First-principles data

According to PBEsol, ZrCd [P4/nmm] (on the lattice of ZrAg) has an average nearest-neighbor distance ⟨dNN⟩ of 2.912 Å and a ⟨dNN⟩ (Cd site, 14-fold coordination) of 3.115 Å.